Computed values

HSE06 gives Ac2SrS2H4(100) surface in No. 139 (8.3 Å thick layer) a separation of the film's two opposite outermost atomic planes of 6.566 Å and a separation of the closest pair of atoms of 2.424 Å.

HSE06 gives AlCaSiH(11-20) surface in No. 156 (4.1 Å thick layer) a separation of the film's two opposite outermost atomic planes of 4.366 Å and a separation of the closest pair of atoms of 1.675 Å.

r²SCAN predicts that MnCrVTi(110) surface in No. 99 (4.1 Å thick layer) (remark: doubtful: the cells may be in different spin or electronic states, so their differences needn't come from the stated change) has a separation of the film's two opposite outermost atomic planes of 2.340 Å and a separation of the closest pair of atoms of 2.223 Å.

HSE06 gives K3H2F(100) surface in No. 71 (5.8 Å thick layer) a separation of the film's two opposite outermost atomic planes of 3.806 Å and a separation of the closest pair of atoms of 2.574 Å.